First-principles data

HfZrO4 (Cmmm), Si on Zr's site; HSE (remark: this charge state isn't settled); distance from the Si atom to its nearest neighbour, O (charge -2): 1.81 Å; displacement of the Si atom from the lattice site (charge -2): 0.44 Å